DFT results

## rhombohedral NiPd<sub>2</sub>Sc<sub>4</sub>Zn (No. 166), V<sub>Pd</sub><sup>×</sup>, 32-atom supercell
PBEsol results
density of states within about 0.4 eV of the Fermi level: 0.779 states/eV per atom

## monoclinic K<sub>2</sub>PbSSe (No. 11), (010) facet, t<sub>film</sub> = 6.5 Å
HISS results
ionization potential: 4.4 eV

## rhombohedral cadmium metastannate (No. 161)
HSEsol results
computed widest gap near the Fermi level: 2.400 eV
computed gap between filled and empty levels: 2.400 eV
experimental value: CdSnO3 (perovskite): band gap 3.0 eV

## AuAgCu2 (Pmmm), (110) surface, 8.8 Å film
HSE06 results
computed band gap: 0.0 eV

## rhombohedral As<sub>5</sub>BGa<sub>4</sub> (No. 160), V<sub>Ga</sub><sup>×</sup> (site 1 of 4), 40-atom supercell
r2SCAN results
mean outward shift of the defect site's first shell of neighbours: -0.177 Å
largest shift of a host atom: 0.266 Å

## Au3Ag4 (Immm)
r2SCAN results
volume: 17 Å³/atom

## orthorhombic ordered Zr<sub>0.5</sub>Ti<sub>0.5</sub>O<sub>2</sub> (No. 26)
HSE06 results
onset of strong absorption (10 per μm): 4.993 eV
reflectance at 589 nm: 12.50 %
refractive index at 589 nm: 2.094
extinction coefficient at 589 nm: 0.000
refractive index at 193 nm: 2.308
extinction coefficient at 193 nm: 0.995
experimental value: Zr0.5Ti0.5O2 (Pbcn): refractive index 2.2 (film, at 500 nm)

## AgAlO2 (Pna21), (100) surface, 13.4 Å film
HISS+SOC results
electron affinity: 3.9 eV

## trigonal tantalum disilicide (No. 151), As<sub>Si</sub>, substitution level 1/18
PBEsol results
density of states within about 0.4 eV of the Fermi level: 0.309 states/eV per atom

## monoclinic ordered In<sub>0.5</sub>Ga<sub>0.375</sub>Al<sub>0.125</sub>As (No. 6), V<sub>As</sub><sup>×</sup> (site 7 of 8), 32-atom supercell
HSE06 results
computed gap between filled and empty levels: 0.000 eV

## tetragonal ordered Li<sub>2</sub>RhAl<sub>0.5</sub>Ga<sub>0.5</sub> (No. 115)
WC results
remark: doubtful: it includes the strain energy of another functional's geometry
energy of mixing from Li2RhGa and Li2RhAl in the F-43m structure: -1.179 meV/atom

## CaY2AlO (P4/mmm)
LDA results
elastic constant C33: 153.0 GPa
elastic constant C44: 59.07 GPa
Poisson's ratio (Hill average): 0.215
longitudinal speed of sound in a polycrystal: 6.213 km/s
transverse speed of sound in a polycrystal: 3.743 km/s
elastic Debye temperature: 452.6 K